{"formula": "amorphous ZrO2", "case": "reaction Zr-O + H2 → Zr-H + H-O of one molecule with one Zr-O bond, at one 2.07 Å bond picked for a low transition state, with the attacked Zr bonded to 6 O, and the leaving O to 3 Zr at angles of 126° and 129° to the bond", "xc": "r²SCAN+rVV10", "remark": "a learned potential made the glass; other bonds change too", "zero-point energy correction to the pre-reaction complex energy (relative to the free gas and the empty glass) [eV]": 0.19}
{"formula": "silicon (amorphous, hydrogenated, 10 at.% H, cell formula H12Si108)", "case": "reaction Si-H + HF → Si-F + H2 of one molecule with one Si-H bond, at one 1.49 Å bond picked as typical, with the attacked Si bonded to 2 H and 2 Si, and the leaving H to 1 Si", "xc": "r²SCAN+rVV10", "remark": "a learned potential made the glass; some cells of the glass have a lower form", "zero-point energy correction to the pre-reaction complex energy (relative to the free gas and the empty glass) [eV]": 0.07, "zero-point correction to ETS, with the free gas and the empty glass as reference [eV]": -0.03, "ZPE-corrected minus uncorrected reaction energy (relative to the free gas and the empty glass, by-product released to the gas phase) [eV]": -0.13}
{"formula": "fluorinated silicate glass (SiOF) containing 7 at.% F (Si36F8O68 cell)", "case": "reaction Si-F + NH3 → Si-NH2 + HF of one molecule with one Si-F bond, at one 1.58 Å bond picked for a low transition state, with the attacked Si bonded to F at 1.58, O at 1.60, O at 1.61 and O at 1.62 Å, and the leaving F to Si at 1.58 Å, the 1st of 2 such", "xc": "r²SCAN+rVV10", "remark": "the glass is a bond-switching model", "zero-point energy correction to the pre-reaction complex energy (relative to the free gas and the empty glass) [eV]": 0.16, "ZPE-corrected minus uncorrected reaction energy (relative to the free gas and the empty glass, by-product released to the gas phase) [eV]": -0.04}
{"formula": "borophosphosilicate glass (Si28B6P4O75, B:P:Si = 3:2:14)", "case": "reaction P-O + NH3 → P-NH2 + H-O of one molecule with one P-O bond, one typical site, d(P–O) = 1.57 Å, ∠P–O–Si = 138°, attacked P coordination 4 O, leaving O coordination 1 P + 1 Si", "xc": "r²SCAN+rVV10", "remark": "the glass is a bond-switching model; other bonds change too", "zero-point energy correction to the pre-reaction complex energy (relative to the free gas and the empty glass) [eV]": 0.19}
{"formula": "amorphous SiOₓ with x = 1.75 (modelled as Si40O70)", "case": "reaction Si-Si + H2O → Si-OH + H-Si of one molecule with one Si-Si bond, at one 2.32 Å bond picked for a low transition state and as typical, with the attacked Si bonded to 3 O and 1 Si, and the leaving Si to 3 O and 1 Si at angles of 103°, 111° and 119° to the bond", "xc": "r²SCAN+rVV10", "remark": "the glass is a bond-switching model", "zero-point energy correction to the pre-reaction complex energy (relative to the free gas and the empty glass) [eV]": 0.08}
{"formula": "a-SiO2", "case": "reaction Si-O + HBr → Si-Br + H-O of one molecule with one Si-O bond, scissile bond of 1.62 Å chosen to give a low-energy product, attacked Si center 4-fold coordinated by O, departing O 2-fold by Si with a bond angle of 143°", "xc": "r²SCAN+rVV10", "remark": "a learned potential made the glass", "zero-point energy correction to the pre-reaction complex energy (relative to the free gas and the empty glass) [eV]": 0.04, "zero-point correction to ETS, with the free gas and the empty glass as reference [eV]": 0.09, "ZPE correction to ΔE_rxn (relative to the separated gas molecule and glass) [eV]": 0.14}
{"formula": "Si36N22C28H54 model of a-SiCN:H at 39 at% H", "case": "reaction Si-H + H2 → Si-H + H2 of one molecule with one Si-H bond, at a representative 1.49 Å Si–H bond, with the attacked Si coordinated by 1 H, 1 N and 2 C, and the leaving H by 1 Si", "xc": "r²SCAN+rVV10", "remark": "the glass is a bond-switching model", "zero-point energy correction to the pre-reaction complex energy (relative to the free gas and the empty glass) [eV]": 0.10}
{"formula": "a-GeO2", "case": "reaction Ge-O + H2O → Ge-OH + H-O of one molecule with one Ge-O bond, for cleavage of one 1.75 Å bond selected for a low transition-state energy, where the attacked Ge has 4 O neighbors and the departing O has 2 Ge neighbors, with an Ge–O–Ge angle of 126°", "xc": "r²SCAN+rVV10", "remark": "a learned potential made the glass", "zero-point energy correction to the pre-reaction complex energy (relative to the free gas and the empty glass) [eV]": 0.12, "zero-point correction to ETS, with the free gas and the empty glass as reference [eV]": 0.00, "ZPE correction to ΔE_rxn (relative to the separated gas molecule and glass) [eV]": 0.11}
{"formula": "Si27C18O45H54 model of organosilicate glass (SiCOH) with a methyl-to-silicon ratio of 2:3", "case": "reaction Si-O + NH3 → Si-NH2 + H-O of one molecule with one Si-O bond, for one representative 1.63 Å Si–O bond, attacked Si coordinated by 3 O and 1 C, leaving O by 2 Si, Si–O–Si angle 148°", "xc": "r²SCAN+rVV10", "remark": "the glass is a bond-switching model", "zero-point energy correction to the pre-reaction complex energy (relative to the free gas and the empty glass) [eV]": 0.06, "ZPE correction to ΔE_rxn (relative to the separated gas molecule and glass) [eV]": 0.06}
{"formula": "Si46N32C26H28 model of a-SiCN:H at 21 at% H", "case": "reaction Si-H + HF → Si-F + H2 of one molecule with one Si-H bond, at one 1.49 Å bond picked as typical, with the attacked Si bonded to H at 1.49, N at 1.80, C at 1.88 and C at 1.96 Å, and the leaving H to 1 Si", "xc": "r²SCAN+rVV10", "remark": "the glass is a bond-switching model; this glass's gap and easiest reactions may be those of defects", "zero-point energy correction to the pre-reaction complex energy (relative to the free gas and the empty glass) [eV]": 0.04, "zero-point correction to ETS, with the free gas and the empty glass as reference [eV]": -0.01, "ZPE-corrected minus uncorrected reaction energy (relative to the free gas and the empty glass, by-product released to the gas phase) [eV]": -0.14}
{"formula": "SiN:H (amorphous, H content 20 at.%, model Si44N62H26)", "case": "reaction Si-N + H2 → Si-H + H-N of one molecule with one Si-N bond, for one representative 1.8 Å Si–N bond, attacked Si coordinated by 4 N, leaving N by 3 Si, at 113° and 140° to the breaking bond", "xc": "r²SCAN+rVV10", "remark": "the glass is a bond-switching model", "zero-point energy correction to the pre-reaction complex energy (relative to the free gas and the empty glass) [eV]": 0.11, "zero-point correction to ETS, with the free gas and the empty glass as reference [eV]": 0.14, "ZPE correction to ΔE_rxn (relative to the separated gas molecule and glass) [eV]": 0.29}
{"formula": "a-HfSiO4", "case": "reaction Hf-O + H2O → Hf-OH + H-O of one molecule with one Hf-O bond, attack at the Hf of one HfO6 unit, on a typical 2.24 Å bond whose leaving O is linked to 1 Si and 2 Hf at 104° and 127° to it", "xc": "r²SCAN+rVV10", "remark": "a learned potential made the glass; other bonds change too", "zero-point energy correction to the pre-reaction complex energy (relative to the free gas and the empty glass) [eV]": 0.11}
{"formula": "amorphous silicon oxycarbide with 9% C and no H (modelled as Si42C10O64)", "case": "reaction Si-C + H2 → Si-H + H-C of one molecule with one Si-C bond, at one 1.89 Å bond picked as typical, with the attacked Si bonded to 2 O and 2 C, and the leaving C to 4 Si at angles of 84°, 103° and 112° to the bond", "xc": "r²SCAN+rVV10", "remark": "the glass is a bond-switching model", "zero-point energy correction to the pre-reaction complex energy (relative to the free gas and the empty glass) [eV]": 0.12, "ZPE correction to ΔE_rxn (relative to the separated gas molecule and glass) [eV]": 0.28}
{"formula": "Si36O75H6 model of amorphous SiO2 with a 1:6 OH-to-Si ratio", "case": "reaction Si-OH + HCl → Si-Cl + H2O of one molecule with one Si-OH bond, reaction at Si in 4-fold O coordination, cleaving a representative 1.62 Å bond to O that links 1 H and 1 Si at an angle of 122°", "xc": "r²SCAN+rVV10", "remark": "the glass is a bond-switching model", "zero-point energy correction to the pre-reaction complex energy (relative to the free gas and the empty glass) [eV]": 0.06, "ZPE-corrected minus uncorrected reaction energy (relative to the free gas and the empty glass, by-product released to the gas phase) [eV]": 0.05}
{"formula": "a-Si4O5N2", "case": "reaction Si-O + H2O → Si-OH + H-O of one molecule with one Si-O bond, for one representative 1.61 Å Si–O bond, attacked Si coordinated by 3 O and 1 N, leaving O by 2 Si, Si–O–Si angle 149°", "xc": "r²SCAN+rVV10", "remark": "a learned potential made the glass", "zero-point energy correction to the pre-reaction complex energy (relative to the free gas and the empty glass) [eV]": 0.10, "zero-point correction to ETS, with the free gas and the empty glass as reference [eV]": 0.07}
{"formula": "a-Al2SiO5", "case": "reaction Al-O + HF → Al-F + H-O of one molecule with one Al-O bond, scissile bond 1.72 Å, one site picked for a low-lying TS, Al reaction center bound to 4 O, departing O bound to 1 Si and 1 Al at 121° from the scissile bond", "xc": "r²SCAN+rVV10", "remark": "a learned potential made the glass", "zero-point energy correction to the pre-reaction complex energy (relative to the free gas and the empty glass) [eV]": 0.05}
{"formula": "a-Ta2O5", "case": "reaction Ta-O + HF → Ta-F + H-O of one molecule with one Ta-O bond, one scissile bond of 2.01 Å selected for a low-lying transition state, with 5 O around the target Ta and 3 Ta around the leaving O, whose other bonds are at 100° and 141° to it", "xc": "r²SCAN+rVV10", "remark": "a learned potential made the glass", "zero-point energy correction to the pre-reaction complex energy (relative to the free gas and the empty glass) [eV]": 0.05}
{"formula": "a-Si2N2O", "case": "reaction Si-O + HBr → Si-Br + H-O of one molecule with one Si-O bond, one site selected for a low-lying transition state and product, d(Si–O) = 1.63 Å, ∠Si–O–Si = 120°, attacked Si with 3 O and 1 N neighbors, leaving O with 2 Si", "xc": "r²SCAN+rVV10", "remark": "a learned potential made the glass", "zero-point energy correction to the pre-reaction complex energy (relative to the free gas and the empty glass) [eV]": 0.06}
{"formula": "a-Nb2O5", "case": "reaction Nb-O + H2O → Nb-OH + H-O of one molecule with one Nb-O bond, scission of a representative 2 Å bond, with 6 O around the attacked niobium and 2 Nb subtending 163° at the leaving oxygen", "xc": "r²SCAN+rVV10", "remark": "a learned potential made the glass; other bonds change too", "zero-point energy correction to the pre-reaction complex energy (relative to the free gas and the empty glass) [eV]": 0.12}
{"formula": "CH2-bridged OSG (SiCOH) with CH2 at 25% of the bridging sites (modeled as Si32C16O48H32)", "case": "reaction Si-C + HCl → Si-Cl + H-C of one molecule with one Si-C bond, scission of one 1.87 Å bond chosen for its low-lying transition state, with 2 O and 2 C around the attacked silicon and 2 H and 2 Si around the leaving carbon, whose other bonds lie 109°, 110° and 111° from it", "xc": "r²SCAN+rVV10", "remark": "the glass is a bond-switching model", "zero-point energy correction to the pre-reaction complex energy (relative to the free gas and the empty glass) [eV]": 0.06, "zero-point correction to ETS, with the free gas and the empty glass as reference [eV]": 0.04, "ZPE correction to ΔE_rxn (relative to the separated gas molecule and glass) [eV]": 0.17}
{"formula": "amorphous LaAlO3", "case": "reaction La-O + NH3 → La-NH2 + H-O of one molecule with one La-O bond, at one 2.45 Å bond picked as typical, with the attacked La bonded to 6 O, and the leaving O to 1 Al and 3 La at angles of 99°, 112° and 121° to the bond", "xc": "r²SCAN+rVV10", "remark": "a learned potential made the glass; other bonds change too", "zero-point energy correction to the pre-reaction complex energy (relative to the free gas and the empty glass) [eV]": 0.12}
{"formula": "amorphous Si3N4", "case": "reaction Si-N + H2 → Si-H + H-N of one molecule with one Si-N bond, at one 1.75 Å bond picked as typical, with the attacked Si bonded to 4 N, and the leaving N to 3 Si at angles of 113° and 123° to the bond", "xc": "r²SCAN+rVV10", "remark": "a learned potential made the glass", "zero-point energy correction to the pre-reaction complex energy (relative to the free gas and the empty glass) [eV]": 0.20}
{"formula": "amorphous SiOCN with 11% H (modelled as Si40O40N18C10H14)", "case": "reaction Si-O + H2O → Si-OH + H-O of one molecule with one Si-O bond, at one 1.68 Å bond picked for a low transition state, with the attacked Si bonded to 2 O and 2 C, and the leaving O to 2 Si at an angle of 133° to the bond", "xc": "r²SCAN+rVV10", "remark": "the glass is a bond-switching model", "zero-point energy correction to the pre-reaction complex energy (relative to the free gas and the empty glass) [eV]": 0.11}
{"formula": "amorphous MgSiO3", "case": "reaction Si-O + HF → Si-F + H-O of one molecule with one Si-O bond, at one 1.61 Å bond picked as typical, with the attacked Si bonded to 4 O, and the leaving O to 2 Si and 1 Mg at angles of 126° and 130° to the bond", "xc": "r²SCAN+rVV10", "remark": "a learned potential made the glass; other bonds change too", "zero-point energy correction to the pre-reaction complex energy (relative to the free gas and the empty glass) [eV]": 0.07}
{"formula": "hydrogenated amorphous silicon carbide (SiC:H) with 42% H (modelled as Si40C44H60)", "case": "reaction Si-C + H2O → Si-OH + H-C of one molecule with one Si-C bond, at one 1.91 Å bond picked for a low product, with the attacked Si bonded to 1 H and 3 C, and the leaving C to 1 H and 3 Si at angles of 101°, 103° and 131° to the bond", "xc": "r²SCAN+rVV10", "remark": "the glass is a bond-switching model", "zero-point energy correction to the pre-reaction complex energy (relative to the free gas and the empty glass) [eV]": 0.08, "zero-point correction to ETS, with the free gas and the empty glass as reference [eV]": 0.03, "ZPE correction to ΔE_rxn (relative to the separated gas molecule and glass) [eV]": 0.12}
{"formula": "amorphous SiBCN with 8 at.% H (Si28B24N54C8H10 model)", "case": "reaction Si-C + H2O → Si-OH + H-C of one molecule with one Si-C bond, scission of one 1.93 Å bond chosen for its low-lying transition state, with 3 N and 1 C around the attacked silicon and 2 B and 2 Si around the leaving carbon, whose other bonds lie 95°, 112° and 129° from it", "xc": "r²SCAN+rVV10", "remark": "the glass is a bond-switching model; this glass's gap and easiest reactions may be those of defects", "zero-point energy correction to the pre-reaction complex energy (relative to the free gas and the empty glass) [eV]": 0.12, "ZPE correction to ΔE_rxn (relative to the separated gas molecule and glass) [eV]": 0.11}
{"formula": "a-Y2Si2O7", "case": "reaction Si-O + H2O → Si-OH + H-O of one molecule with one Si-O bond, at one 1.62 Å bond of the attacked SiO4 unit, selected for low transition-state energy, the leaving O bound to 1 Si and 2 Y at 94° and 126° from the bond", "xc": "r²SCAN+rVV10", "remark": "a learned potential made the glass; other bonds change too", "zero-point energy correction to the pre-reaction complex energy (relative to the free gas and the empty glass) [eV]": 0.11}
{"formula": "a-SiO_x with x = 1.5 (simulation cell: Si44O66)", "case": "reaction Si-O + HF → Si-F + H-O of one molecule with one Si-O bond, scission of a representative 1.64 Å bond, with 4 O around the attacked silicon and 2 Si subtending 124° at the leaving oxygen", "xc": "r²SCAN+rVV10", "remark": "the glass is a bond-switching model", "zero-point energy correction to the pre-reaction complex energy (relative to the free gas and the empty glass) [eV]": 0.07, "ZPE correction to ΔE_rxn (relative to the separated gas molecule and glass) [eV]": 0.11}
{"formula": "a-Hf2Si2O5N2", "case": "reaction Si-O + HF → Si-F + H-O of one molecule with one Si-O bond, at one 1.59 Å bond picked as typical, with the attacked Si bonded to 2 O and 2 N, and the leaving O to 1 Si and 1 Hf at an angle of 171° to the bond", "xc": "r²SCAN+rVV10", "remark": "a learned potential made the glass; other bonds change too", "zero-point energy correction to the pre-reaction complex energy (relative to the free gas and the empty glass) [eV]": 0.07}
{"formula": "amorphous Al2O3", "case": "reaction Al-O + H2S → Al-SH + H-O of one molecule with one Al-O bond, at one 1.75 Å bond picked as typical, with the attacked Al bonded to 4 O, and the leaving O to 3 Al at angles of 123° and 132° to the bond", "xc": "r²SCAN+rVV10", "remark": "a learned potential made the glass; other bonds change too", "zero-point energy correction to the pre-reaction complex energy (relative to the free gas and the empty glass) [eV]": 0.16}
{"formula": "a-C:H with a hydrogen content of 36 at.% (simulation cell C96H54)", "case": "reaction C=C + HF → C(F)-CH of one molecule with one C=C bond, at one 1.34 Å bond picked for a low transition state, with the attacked C bonded to 3 C, and the double bond's other C to 1 H and 2 C at angles of 116° and 128° to the bond", "xc": "r²SCAN+rVV10", "remark": "the glass is a bond-switching model", "zero-point energy correction to the pre-reaction complex energy (relative to the free gas and the empty glass) [eV]": 0.07, "zero-point correction to ETS, with the free gas and the empty glass as reference [eV]": 0.00, "ZPE correction to ΔE_rxn (relative to the separated gas molecule and glass) [eV]": 0.15}
{"formula": "BSG (Si30B8O72, B:Si = 4:15)", "case": "reaction B-O + HF → B-F + H-O of one molecule with one B-O bond, at one 1.37 Å bond of the attacked BO3 unit, selected for low transition-state energy, the leaving O bridging 1 B and 1 Si at an angle of 125°", "xc": "r²SCAN+rVV10", "remark": "the glass is a bond-switching model", "zero-point energy correction to the pre-reaction complex energy (relative to the free gas and the empty glass) [eV]": 0.07}